r2SCAN+rVV10 run on vacancy-compensated Gd-doped Pca2₁ HfO2, Gd on 6.25% of cation sites and vacancies on 1.56% of O sites, (001)-oriented film at -2% epitaxial strain, biaxial, one Hf30Gd2O63 special quasirandom structure, uniform switching through the t-phase finished: mean anion displacement relative to the cations = 0.558 Å, average effective charge carried by an anion during switching = -2.02 e
r2SCAN+rVV10 run on vacancy-compensated Ba-doped Pca2₁ Hf0.25Zr0.75O2, Ba on 3.12% of cation sites and vacancies on 1.56% of O sites, zero external stress, one special quasi-random Zr24Hf7BaO63 cell, domain-wall-free switching with interchange of the spacer and polar layers finished: mean anion displacement relative to the cations = 0.535 Å, average effective charge carried by an anion during switching = -1.96 e
r2SCAN+rVV10 run on wurtzite GaN with 8.33% In on the cation sublattice, (0001) film, -2% biaxial strain, Ga44In4N48 SQS cell, homogeneous polarization switching via the h-BN-like structure finished: mean anion displacement relative to the cations = 1.355 Å, average effective charge carried by an anion during switching = -2.91 e
r2SCAN+rVV10 run on Ca- and Nb-codoped o-ZrO2 (Pca2₁), Ca at 3.12% and Nb at 6.25% of the cation sublattice, zero stress, single Zr29Nb2CaO64 SQS, homogeneous polarization switching via Pbcm, O ions crossing the cation planes finished: mean anion displacement relative to the cations = 0.695 Å, average effective charge carried by an anion during switching = -2.02 e
r2SCAN+rVV10 run on orthorhombic (oIII, Pca2_1) HfO2 with 3.12% of its oxygen sites left vacant without charge compensation, (001) film at -2% biaxial strain (Hf32O62 cell), homogeneous polar-to-reversed-polar path via tetragonal symmetry finished: mean anion displacement relative to the cations = 0.625 Å, average effective charge carried by an anion during switching = -2.01 e
r2SCAN+rVV10 run on vacancy-compensated La-doped Pca2₁ Hf0.25Zr0.75O2, La on 6.25% of cation sites and vacancies on 1.56% of O sites, zero external stress, one special quasi-random Zr23Hf7La2O63 cell, domain-wall-free switching with interchange of the spacer and polar layers finished: mean anion displacement relative to the cations = 0.507 Å, average effective charge carried by an anion during switching = -1.96 e
r2SCAN+rVV10 run on wurtzite GaN with Ca on 8.33% of the cation sites and Sn on 8.33% of the cation sites, stress-free, one quasi-random Ga40Ca4Sn4N48 cell, uniform polarization reversal through the layered hexagonal structure finished: mean anion displacement relative to the cations = 1.271 Å, average effective charge carried by an anion during switching = -2.99 e
r2SCAN+rVV10 run on wurtzite Zn0.67Mg0.33O with 16.7% Ca on the cation sublattice, 0 GPa, one Zn24Mg16Ca8O48 quasirandom supercell, spatially uniform +P to −P switching through P6_3/mmc finished: mean anion displacement relative to the cations = 1.079 Å, average effective charge carried by an anion during switching = -2.03 e